Ca4GeTe4Se (space group #79); HSE06; theoretical bandgap energy: 2.42 eV
IrP2 (iridium diphosphide) (space group #14), (010)-oriented surface, 8.7 Å thick layer; HSE06; theoretical bandgap energy: 0.00 eV [experiment: bulk IrP2 (arsenopyrite, P21/c): optical gap = 1.0 eV (powder, 295 K, approximate, diffuse reflectance)]
Au2Cu3, (001) thin film, approximately 15 Å thick, with Ag on the outermost Au sites; HSE06; theoretical bandgap energy: 0.00 eV
TiRh2Si (space group I4/mmm), (100) surface, 5.9 Å film; HSE12s+SOC; theoretical bandgap energy: 0.00 eV
LaLuO3 (lanthanum lutetium oxide) (space group #156); PBEsol; theoretical bandgap energy: 4.02 eV [experiment: LaLuO3 (perovskite, Pnma): optical gap = 5.6 eV]
AlNbO4 (space group C2/c); DD-RSH-CAM; theoretical bandgap energy: 5.10 eV
LaIrSn3 (space group #107); HSE06; theoretical bandgap energy: 0.00 eV
Mg2NbAs3 (space group #36); PBEsol; theoretical bandgap energy: 0.00 eV
Pd8SnSb2 (space group #12); BEEF-vdW; theoretical bandgap energy: 0.00 eV
CaMgGe (001) (space group #129), 14.6 Å thick layer; PBEsol (remark: doubtful: the gap is so narrow that the bands may be crossed or inverted); theoretical bandgap energy: 0.06 eV
Ga3AlAs3Sb (11-20) (space group #160), 6.1 Å thick layer; HSEsol; theoretical bandgap energy: 0.69 eV
NbPt2 (100) (space group #71), 7.0 Å thick layer; HSE06; theoretical bandgap energy: 0.00 eV
Sn3CuAg2 (space group R-3c); r2SCAN-L; theoretical bandgap energy: 0.00 eV
SrGaTaO5 (space group C2/c), (110) surface, 10.4 Å film; WC; theoretical bandgap energy: 3.54 eV
LaRuIn4, (001) thin film, film thickness ~15 Å, plane indexed on the ordered lattice; MS-PBEl; theoretical bandgap energy: 0.00 eV
PdP2S6 (space group #5), ultrathin sheet, 1 monolayer; v2-sregTM; theoretical bandgap energy: 0.93 eV
Sr2Bi2O2Te3 (010) (space group #12), 8.5 Å thick layer; r2SCAN+D4; theoretical bandgap energy: 1.18 eV
AgS2 (space group Fmmm), sheet, 2 layers; r2SCAN+rVV10 (remark: doubtful: the gap is so narrow that the bands may be crossed or inverted); theoretical bandgap energy: 0.12 eV
RuNi4Al5 (100) (space group #12), 5.9 Å thick layer; HSE06; theoretical bandgap energy: 0.00 eV
TaSn (001) (space group #198), 8.1 Å thick layer; rMS-RPBEl; theoretical bandgap energy: 0.00 eV
ScZrRh2 (110) (space group #225), 6.8 Å thick layer; HSEsol; theoretical bandgap energy: 0.00 eV
NdTe2 (space group P4/nmm); r²SCAN; theoretical bandgap energy: 0.00 eV [experiment: band gap = 0.48 eV]
γ-indium monoselenide; SCAN+rVV10; theoretical bandgap energy: 0.72 eV [experiment: band gap = 1.32 eV (rhombohedral, indirect)]
AuBiTe, (001) film, about 10 Å thick (on the ordered crystal's own axes), with Sb for the outermost Bi; HSE06; theoretical bandgap energy: 0.00 eV
RhAg2F8 (100) (space group #12), 4.8 Å thick layer; HISS (remark: doubtful: the cells may be in different spin or electronic states, so their differences needn't come from the stated change); theoretical bandgap energy: 0.00 eV
Au3Cu3Ga (10-10) (space group #176), 12.5 Å thick layer; vdW-DF-cx; theoretical bandgap energy: 0.00 eV
FePt5 (10-10) (space group #189), 12.4 Å thick layer; HSE06; theoretical bandgap energy: 0.00 eV
TiAu2 (space group #129); PBEsol+DMFT; theoretical bandgap energy: 0.00 eV
Ga2AlInSe6 (space group Cm); HSE06+D3; theoretical bandgap energy: 2.30 eV
VSnS2Se2 (space group #10); MS0; theoretical bandgap energy: 0.00 eV
InAlSe2 (space group C2/c), (010) surface, 12.1 Å film; r²SCAN; theoretical bandgap energy: 0.61 eV
CaZrO3 (calcium zirconium oxide) (space group #63), (010)-oriented surface, 5.2 Å thick layer; HSE06; theoretical bandgap energy: 2.77 eV